[one-shot HSE06 on r2SCAN+rVV10 orbitals and geometries] isolated slab with 10 metal-atom layers built from bulk P21/c ZrO2 in the (110) orientation, clean slab (remark: not checked against measurements; the k-mesh can miss a band edge): ionization energy averaged over both surfaces = 6.79 eV, electron affinity averaged over both surfaces = 1.46 eV, calculated energy gap (counting any surface states) = 5.33 eV
[one-shot HSE06 on r2SCAN+rVV10 orbitals and geometries] isolated slab with 6 metal-atom layers built from bulk ferroelectric Pca21 HfO2 in the (001) orientation, polar direction c, 26 Å² surface cell with 1 H⁺ attached to the negative face and 1 OH⁻ to the positive face (remark: this method missed its lab check; sensitive to the arrangement of H; the k-mesh can miss a band edge): ionization energy from the bulk VBM at the positive polar surface = 7.69 eV, ionization energy from the bulk VBM at the negative polar surface = 7.58 eV
[r2SCAN+rVV10] a free-standing (110) film of 3 cation layers cut from monoclinic (P21/c) Hf0.5Zr0.5O2, Hf and Zr in alternate planes, bare (remark: the same calculation in HSE06 missed its lab check; it may have no barrier to the lower form; only metastable; the k-mesh can miss a band edge): E_vac − E_VBM(bulk) on the side with the higher vacuum level = 5.98 eV, bulk-based ionization potential (IP) of the surface with lower E_vac = 5.94 eV
[r2SCAN+rVV10] free-standing α-Al2O3(0001) slab (corundum, R-3c) with 8 cation layers, Miller indices referred to a 4.8 × 4.8 × 13.0 Å cell, NH substituted for O, 1 per 20 Å² surface cell on each side (remark: the same calculation in HSE06 missed its lab check; sensitive to the arrangement of H; the k-mesh can miss a band edge): ionisation energy from the bulk band edge (mean of both faces) = 6.37 eV